Cr1 O6 V1 W1 (space group P-31c) by r2SCAN+U → magnitude of e²qQ/h at the V site 9.59 MHz, V NQR frequency ν_NQR (highest line) 2.06 MHz, tungsten electric field gradient (Vzz) 6.32 ×10²¹ V/m², ηQ(W) 0.00, oxygen electric field gradient (Vzz) -4.21 ×10²¹ V/m², ηQ(O) 0.88
Al8 Gd1 Mn4 (space group I4/mmm) by DFT-r2SCAN → average interband dielectric loss factor ε″ over the 800–2500 nm band 37